First-principles data

| Crystal | Case | Method | Average DOS within approximately ±0.2 eV of the Fermi level [states/eV per atom] | Mean Fermi speed [10⁵ m/s] |
|---|---|---|---|---|
| rock-salt TaC | ε_biax = -0.5% in the (110) plane | SCAN | 0.298 | 9.973 |